DFT results

| formula | space group | case | functional | remark | result |
|---|---|---|---|---|---|
| Zr$_{15}$N$_{16}$ | P$\bar{1}$ | Fe$_\text{i}$ defect | r2SCAN | - | binding energy of one added Fe atom -0.82 eV; volume that one added Fe atom takes up -0.2 Å³; change of the cell's net moment with one Fe atom added 3.84 μB |
| Sc$_3$MoN$_4$ | P2/c | Fe$_\text{i}$ defect | r2SCAN | may include the filling of a band, with the framework broken | binding energy of one added Fe atom -4.83 eV |
| Nb$_5$N$_6$ | P6$_3$/mcm | Fe$_\text{i}$ defect | r2SCAN | - | binding energy of one added Fe atom -1.57 eV; volume that one added Fe atom takes up 4.6 Å³; change of the cell's net moment with one Fe atom added 4.18 μB |
| MAX-phase Mo$_2$GaC | - | Fe$_\text{i}$ defect | r2SCAN | with the framework broken | binding energy of one added Fe atom -1.40 eV |